compound, space group, method, remark, result
Sc2ZrMg, Pmm2, HSE06, doubtful: it includes the strain energy of another functional's geometry, heat of formation 0.06 eV per atom
Ba2SrZr3O9, P6_3/mmc, PBEsol, -, directional harmonic mean hole mass ⟨1/mh*⟩⁻¹ 1.617 m_0; highest Γ-point phonon frequency of the simulation cell 837.6 cm^-1
SiGe, P6_3mc, r2SCAN, -, V/N 21.3 A^3/atom
Hf5C2Ge2Sn, R3m, optB88-vdW, -, heat of formation -0.16 eV per atom